Simulation summary

Cr incorporated on the Al sublattice (Cr_Al) in sapphire (Al2O3) (charge 0, spin 3/2, about C3 symmetry, nucleus: Cr with 6 O at 1.94 to 1.99 Å, part of the defect and with the most spin) was studied in HSE, where its net spin on the atom (in its Voronoi cell) equals 2.823 electrons, its net s spin on the atom (in its PAW sphere) equals 0.021 electrons, its net p spin on the atom (in its PAW sphere) equals 0.030 electrons and its net d spin on the atom (in its PAW sphere) equals 2.802 electrons.